## Co₂Pt₂NiAl (110) (P4mm, #99), t_film = 3.8 Å
HSE results
DOS near E_F (about ±0.2 eV): 0.244 states/eV per atom
maximum local spin moment: 2.594 μB

## Zr₂MoRh (Fm3̄m, #225)
r2SCAN+rVV10 results
remark: doubtful: it includes the strain energy of another functional's geometry
formation enthalpy: -0.46 eV/atom

## PbFCl-type europium oxychloride (P4/nmm, #129), N atom occupying an O lattice site, 1-in-8 replacement
r²SCAN results
DOS near E_F (about ±0.4 eV): 0.610 states/eV per atom
spin polarization near E_F: 99.99 %
total magnetization of the cell: 47 μB
maximum local spin moment: 6.135 μB

## K₂Pb₂AsSb (P3m1, #156), neutral Sb vacancy defect, 24-atom simulation cell, with respect to the elemental phases
BEEF-vdW results
remark: doubtful: it includes the strain energy of another functional's geometry
energy of formation: 1.23 eV